Calculated properties

phonons at Γ and the response to a field (r2SCAN+rVV10) gives MgTe4Zn3 (I-42m) an ε_static as supplied to AMSET of 9.5 and an effective polar-optical-phonon (POP) energy of 27 meV.